Within rev-vdW-DF2, the band of the O-H stretch of OH bonded to Hf (the 2nd highest in wavenumber of 3 such; one mode per cell) at the reacting site after the step O-Hf(NEtMe)(OH)2* + H2O → O-Hf(OH)3* + HNEtMe (earlier: Hf(NEtMe)4 binds at O-H and loses NEtMe as HNEtMe, then H2O replaces the grafted group's NEtMe with OH, releasing HNEtMe (twice)) on alpha-cristobalite SiO₂ (101) surface carrying 4.9 × 10¹⁴ single silanols/cm² (A_cell = 1.6 nm²) (remark: the product may have lower forms) is found to have a d_avg of the bonds involved in the stretching mode of 0.969 Å.